First-principles data

formula  symmetry  case  method  remark  result
tetragonal Ag4In3  I4/mmm  at a pressure of 10 GPa  DFT-r2SCAN  -  lattice constant a 3.537 Å; lattice constant c 20.30 Å; density 10.14 g/cm³; mean distance to the nearest neighbour 2.820 Å; shortest distance from In to its first shell of neighbours 2.795 Å; longest distance from In to its first shell of neighbours 3.056 Å
rhombohedral MgMn2GeO6  R3  -  DFT-r2SCAN  not the ground state  net magnetic moment 0.80 μB/atom
CdI2  -  two-dimensional (2D) nanosheet  MS2  -  mean electron effective mass 0.49 m_e
hexagonal VCo6Ge6  P6/mmm  lattice fixed to that of HfCo6Ge6  DFT-r2SCAN  -  density of states within about 0.4 eV of the Fermi level 0.663 states/eV per atom; spin polarisation near the Fermi level -41.85 %; largest spin moment on one atom 2.181 μB